DFT results

Crystal, Symmetry, Case, Functional, Remark, Result
HfRhPdSn, F-43m, "(110) surface, 9.2 Å film", r2SCAN, -, mean distance to the nearest neighbour 2.699 Å; distance between the film's outermost nuclei 7.115 Å; shortest distance between two atoms 2.630 Å
TaNb6Mo2, "C2/m, #12", "(001) surface, d_slab = 9.2 Å", r2SCAN, -, surface energy 2.53 J/m²
LaCoGeN, "P4/nmm, #129", "(100) surface, d_slab = 7.6 Å", HSE06, -, work function 2.81 eV
RbNa4I5, C2/m, "(010) surface, 9.3 Å film", HSE03, -, electron affinity 2.08 eV
Au5Cu6Zn, "Immm, #71", "(001) surface, d_slab = 5.9 Å", PBEsol, -, surface energy 1.38 J/m²
ordered FeSi0.75Ge1.25, "C2, #5", -, PBEsol, -, transverse speed of sound in a polycrystal 3.330 km/s; elastic Debye temperature 443.6 K
FeAuSb4, "P21/c, #14", "(001) surface, d_slab = 12.9 Å", HSE12, doubtful, computed smallest direct gap 0.438 eV
SbVS4, P2/m, "sheet, 1 layer", LDA, doubtful, density of states within about 0.2 eV of the Fermi level 0.346 states/eV per atom
Al6PAs3Sb2, "Pm, #6", "Sn incorporated on the Al sublattice (Sn_Al) (site 2 of 6), 4.17% Sn doping", r2SCAN, -, computed widest gap near the Fermi level 1.113 eV; computed gap between filled and empty levels 0.000 eV
Zn7Al, "I4/mmm, #139", "(100) surface, d_slab = 7.7 Å", r²SCAN+D3(BJ), -, surface energy 1.39 J/m²
Ni2Al5, "C2/c, #15", "(001) surface, d_slab = 6.6 Å", r2SCAN, -, density of states within about 0.2 eV of the Fermi level 0.402 states/eV per atom
Ge4Si3, "I-4m2, #119", "neutral Si vacancy (V_Si) (site 3 of 3), supercell size: 28 atoms", TASK, -, computed gap between filled and empty levels 0.000 eV
Mg2TaN3, "Cmc21, #36", "(100) surface, d_slab = 10.1 Å", SevenNet-l3i5 (machine-learned potential), -, surface energy 1.12 J/m²
V2Sn, "I4/mmm, #139", "(110) surface, d_slab = 11.4 Å", HSE06, -, work function 4.40 eV
NbPdCu4, "F-43m, #216", "neutral Cu antisite on the Pd site (Cu_Pd), relative to the pure elements, supercell of 24 atoms", OFR2, doubtful: it includes the strain energy of another functional's geometry, formation energy 1.19 eV
ordered Ta0.5Nb0.5Au, "Cmm2, #35", "(010) surface, d_slab = 6.3 Å", MS-B86bl, -, computed band gap 0.00 eV
Cr3CN, "Cmcm, #63", "(110) surface, d_slab = 7.9 Å", r2SCAN, -, density of states within about 0.2 eV of the Fermi level 0.901 states/eV per atom
Nb5Si2P, Fmmm, "neutral P-on-Si antisite, 32-atom cell", WC, -, density of states within about 0.4 eV of the Fermi level 0.545 states/eV per atom
Sr5Pt2Sn, "Fmmm, #69", "Zn incorporated on the Pt sublattice (Zn_Pt), on 1 of 8 sublattice sites", HSE06, -, substitution energy 1.73 eV
ScAuSi, "P-6m2, #187", "neutral O at an interstitial site (O_i), supercell size: 24 atoms", r2SCAN, "doubtful: the average over energy may be far from the value at the Fermi level itself, and can even change the other way", density of states within about 0.4 eV of the Fermi level 0.378 states/eV per atom
La2ScRh4Si3, "C222, #21", "Cu incorporated on the Rh sublattice (Cu_Rh) (site 2 of 3), on 1 of 12 sublattice sites", r2SCAN, -, density of states within about 0.4 eV of the Fermi level 0.594 states/eV per atom
Fe2Ir9Ni, "P4/mmm, #123", "neutral Ni antisite on the Fe site (Ni_Fe), relative to the pure elements, supercell of 48 atoms", PET-OMat-S (machine-learned potential), -, formation energy 0.49 eV
Nb5Si3, "P63/mcm, #193", "Bi incorporated on the Si sublattice (Bi_Si), 16.7% Bi doping", PBEsol, "doubtful: the average over energy may be far from the value at the Fermi level itself, and can even change the other way", density of states within about 0.4 eV of the Fermi level 0.584 states/eV per atom
InAl2C, "P63/mmc, #194", "(10-10) surface, d_slab = 13.5 Å", HISS, -, work function 3.55 eV